* Ta3N5 (space group Cmcm), biaxial ε_∥ = +1.6%, (001) plane: DFT-PBEsol mean electron mass 0.42 electron masses